r2SCAN+rVV10 predicts that a surface Al atom (bonded to 6 Ni and 2 Al, and to 2 F of the adsorbate; 0.3 Å above the adsorbate-free surface's top heavy atom) beside reacted F2 (split into 2 × F (on Al)) on clean NiAl(110) surface (adsorption density 1.08 nm⁻²) (remark: other products may be lower) has a shortest Al–Ni bond length of 2.58 Å, a longest Al-Ni bond distance of 2.66 Å, an Al-Al bond distance of 2.81 Å, a minimum Al–F bond distance to the adsorbed species of 1.86 Å and a longest surface–adsorbate Al–F bond of 1.87 Å.
rev-vdW-DF2 on r2SCAN+rVV10 geometries predicts that one He atom in amorphous SiO2 with one OH group to six Si (modelled as Si36O75H6) (at one cell's lowest site, centred 2.98 Å from the nearest atom of the undisturbed glass, closest contact He to O 2.98 Å) (remark: not checked against measurements; the glass is a bond-switching model) has an incorporation energy relative to the isolated gas species (negative if bound) of -0.05 eV.
r2SCAN with HSE06 band edges gives an Au dopant on a Ge site in zinc-blende GeSi (remark: spin-orbit coupling matters here, and is left out; less sure for a partly filled d or f shell) an E(0/-) - E$_{VBM}$ of 0.57 eV and an E$_{CBM}$ - E(0/-) of 0.53 eV.
r2SCAN+rVV10 predicts that polar orthorhombic (Pca21) HfO2 with Si on 6.25% of the cation sites ((001) film at -3% biaxial strain, one quasi-random Hf30Si2O64 cell, single domain, axis 1 the long one and 3 along the polarization as counted from fluorite) (remark: not checked against measurements) has an elastic stiffness constant C$_{11}$ of 478 GPa, an elastic stiffness constant C$_{22}$ of 392 GPa, an elastic stiffness constant C$_{33}$ of 390 GPa, an elastic stiffness constant C$_{23}$ of 165 GPa, an elastic stiffness constant C$_{13}$ of 144 GPa and an elastic stiffness constant C$_{12}$ of 214 GPa.
scalar-relativistic CCSD(T) gives an isolated pair of neutral Sc atoms (lowest electronic state found, relative to the separate atoms) (remark: not checked against measurements) a pair potential V(r) at r = 0.6 Å of 538.7 eV, a pair potential V(r) at r = 0.7 Å of 320.2 eV, a pair potential V(r) at r = 0.8 Å of 191.1 eV, a pair potential V(r) at r = 0.9 Å of 121.1 eV, a pair potential V(r) at r = 1 Å of 80.66 eV and a pair potential V(r) at r = 1.1 Å of 53.36 eV.
rev-vdW-DF2 gives the elementary step RuCl4* + Zn* → RuCl3* + ZnCl* on Ru(0001) (remark: this method missed its lab check; the saddle is only one stage's, and another may be higher; a lower path, on which other bonds change too, may exist; DFT didn't follow the whole path) a transition-state energy relative to the separately adsorbed reactants of 0.83 eV.
PBE0-D3(BJ)/SMD//B3LYP-D4 gives the Si-Ge bond-breaking step in wet etching of SiGe (modeled by the SiH(GeH$_3$)(OH)-GeH$_3$ cluster) by liquid water (adduct-free direct route in pure H₂O, 3 explicit waters in addition to the reactants) (remark: this method missed its lab check; in ωB97M-V/SMD it lies below a neighboring minimum, so is no barrier from that side) a Gibbs free energy of the second transition state (H transfer) relative to the separated reactants at 25 °C of 57.7 kJ mol⁻¹.
B2GP-PLYP-D3(BJ)//ωB97X-D3(BJ) predicts that the unimolecular decomposition of MoO$_2$S(g) to MoO$_2$(g) and S(g) (remark: not checked against measurements) has a bond dissociation energy at 0 K of 4.48 eV.
r2SCAN meta-GGA gives polar orthorhombic Hf$_{0.5}$Zr$_{0.5}$O$_2$ whose cation sites are 6.25% Al and 6.25% Sc, with 3.12% of the O sites vacant to compensate (stress-free, Hf$_{14}$Zr$_{14}$Al$_2$Sc$_2$O$_{62}$ SQS supercell, one configuration) (remark: not checked against measurements; a more distorted form of the stress-free polar phase is lower; uncertain, as one strain is very soft) a B$_{VRH}$ of 190 GPa and a Hill-averaged shear modulus of 82 GPa.
Experiment gives Mo5Si3 (I4/mcm) a formation enthalpy of -310 kJ/mol, or -0.4016 eV/atom (tetragonal, 298 K). optB88-vdW//rev-vdW-DF2 gives tetragonal Mo5Si3 (space group I4/mcm) a ΔE$_f$ of -0.3 eV atom⁻¹.
LAK ΔSCF on r2SCAN geometries predicts that an N atom (bonded to 5 Ti at 2.03 to 2.27 Å; 3.1 Å from the defect's centre; in the electrode's outer plane) at interstitial O (1.8 Å into the monoclinic ZrO2(010) from the electrode's outer plane) in a stack of TiN(001)/monoclinic ZrO$_2$(010)/TiN(001) capacitor with excess oxygen (5.5 atoms/nm²) (remark: atoms' shifts narrowly missed their lab check; one small model of the interface; includes a wider rearrangement of the stack) has a change in the same atom's N 1s binding energy on introducing the defect of -0.17 eV.
HSE06 ΔSCF on r2SCAN geometries gives an In atom (neighbours O at 2.10, 2.12, 2.14, 2.22, 2.36 and 2.46 Å; nearest metal Zn at 3.07 Å; 3.0 Å from the defect) at an O vacancy (charge +2; the missing O was bonded to 2 In and 1 Ga; nearest metals In at 2.5 Å, Ga at 3.0 Å, In at 3.0 Å, Zn at 3.1 Å and In at 3.3 Å) in InGaZnO$_4$ (amorphous, low density, 5.53 g/cm³) (remark: not checked against measurements; a learned potential made the glass; without the cell's charged background, about 0.2 eV higher per unit of positive charge) an In 3d XPS binding energy shift vs. the mean over In atoms in the defect-free film of 0.14 eV.
LDA on r2SCAN+rVV10 geometries gives a free-standing (001) film of 6 cation layers cut from polar orthorhombic (Pca21) HfO2 (polar axis c, 1×2 cell, with 2 × (OH⁻ added on the positive face and H⁺ added on the negative face), doped with 1 Be for Hf and 1 O vacancy per 52 Å² cell, dopants in the outermost cation layer at the polarization's positive face) (remark: not checked against measurements; includes a lasting rearrangement of the host; sensitive to the arrangement of H) a Δ[E$_{vac}$(+P face) − E$_{vac}$(−P face)] on doping of 0.18 eV.
r2SCAN + transition-state theory with r2SCAN vibrations gives the La adatom on the Si-terminated (112) surface of ThSi$_2$-type LaSi$_2$ (ideal bulk truncation, energetically most favorable termination) (remark: this method missed its lab check on pure metals' adatoms; a lower path may exist; uses lower magnetic states in which it wasn't relaxed; this ideal face wouldn't be stable in equilibrium) a log10 D$_{defect}$ (cm²/s) at 300 °C, ∥ [$\bar{1}$10] of -27.7, a log₁₀ δD (surface mass transport, cm³/s, 100 °C, along [$\bar{1}$10], stoichiometric) of -91.2, a log₁₀ δD (surface mass transport, cm³/s, 300 °C, along [$\bar{1}$10], stoichiometric) of -62.3 and a log₁₀ δD (surface mass transport, cm³/s, 400 °C, along [$\bar{1}$10], stoichiometric) of -54.3.
optB88-vdW//rev-vdW-DF2 predicts that the reaction O2* → 2 O* on Rh(211) (remark: not checked against measurements) has a reaction energy at infinite separation of the adsorbed species of -2.46 eV.
HSE06-D3(BJ)//r2SCAN+rVV10 predicts that the reaction C5H9O2* + H* → tBuCOOH at a full inhibitor layer of pivalic acid (bound by tBuCOOH + OH* → C5H9O2* + H2O; 3.6 per nm²) on amorphous Al$_2$O$_3$ with 7.2 OH/nm² (cell footprint 1.11 nm²) (remark: r2SCAN+rVV10 missed its lab check on layers' densities and losses; one patch of a glass that a learned potential made; the slab has a lower form) has a kinetic barrier of 1.01 eV, a ΔE$_r$ (products adsorbed on the surface) of 0.59 eV, a reaction energy including product desorption of 1.65 eV and a desorption energy E$_{des}$ of the gas-phase product of 1.06 eV.
r2SCAN+rVV10 predicts that a single W adatom on a pseudomorphic Pt monolayer on W(110) (remark: not checked against measurements; the added element's arrangement is assumed) has a hopping diffusion barrier E$_{hop}$ along the lowest-barrier direction of 1.409 eV and an E$_a$ (exchange mechanism, adatom with surface atom) of 0.595 eV.
r2SCAN meta-GGA gives an O atom (bonded to 3 In and 1 Zn at 2.08 to 2.35 Å) in amorphous In-Zn oxide (In:Zn = 5:1) (defect-free, quenched sample 2) (remark: such values missed their lab check; a learned potential made the glass; the sign means little, as η is near 1) an oxygen-17 quadrupolar coupling C_Q of 2.23 MHz and an EFG tensor asymmetry of 0.99.
BEEF-vdW on rev-vdW-DF2 geometries predicts that an ordered monolayer of the alkene C8H8 (Si-H* + R-CH=CH2 → Si-CH2CH2R*, R = phenyl) on Si(111), with one H on each top Si atom (5.21 molecules per nm², 2 per cell) (remark: not checked against measurements) has a ΔE$_{rxn}$ per molecule (vs uncoated surface + gas, negative if favourable) of -0.86 eV.
r2SCAN meta-GGA predicts that one hydrogen atom captured by a single vacancy in hexagonal Zr (space group #194) (H at a site neighboring 3 Zr) has a q$_{Bader}$(H) of -0.74 e and a H Bader volume of 8.7 Å^3.
harmonic transition-state theory on RPBE//rev-vdW-DF2 predicts that the loss of one F atom from adsorbed MoO$_2$F to the Mo(321) surface, leaving MoO$_2$* and F* has a log10 of the forward rate coefficient in s⁻¹ at 200 °C of 9.0, a log10 of the forward rate coefficient in s⁻¹ at 300 °C of 9.6, a log10 of the forward rate coefficient in s⁻¹ at 400 °C of 10.0 and a lg(k$_{rev}$/s⁻¹) at 300 °C, site-normalised, unit coverages of 1.4.
DD-RSH-CAM predicts that a Pb dopant on a Si site in alpha-Si$_3$N$_4$ (space group #159) (Wyckoff position 6c, coordinated by 4 N at an average distance of 1.74 Å) (remark: spin-orbit coupling matters here, and is left out) has an E(0/2-) - E$_{VBM}$ of 4.18 eV and an E$_{CBM}$ - E(0/2-) of 3.07 eV.
rev-vdW-DF2 predicts that W_2 cluster on monolayer MoSe$_2$ (unreacted adsorbed state) (remark: the same calculation in r2SCAN+rVV10 missed its lab check; rests on an intact structure that is metastable against reacting with the surface) has an energy of the heaped or upright form less the flat-lying form of 0.16 eV.
r2SCAN+rVV10 gives an O atom (in C9H17N2O3Zr; bonded to H and O; accepting an H bond from O, donating an H bond to O) of the adsorbed product of the step O-Zr(C5H5)(NMe2)2* + O3 → O-Zr(C5H5)(NMe2)(NMeCH2-OOOH)* (earlier: ZrCp(NMe2)3 binds at O-H and loses NMe2 as HNMe2) on α-cristobalite SiO$_2$(101) with 4.9 Q³ silanols/nm² (adsorption density 0.61 nm⁻²) (remark: the product may have lower forms) a bond length d(O-H) of 1.00 Å, an O-O bond distance of 1.41 Å, an acceptor···H separation in the H bond accepted from O–H of 2.27 Å, a H···O distance of the donated hydrogen bond of 1.67 Å and a perpendicular height above the outermost heavy atom of the adsorbate-free substrate of 1.7 Å.